{"compound": "rhombohedral boron carbide", "space_group": "R-3m, rhombohedral", "method": "r2SCAN0", "a [Å]": 5.614, "cell length c [Å]": 12.019, "measured": "a = 5.6, c = 12.07 Å"}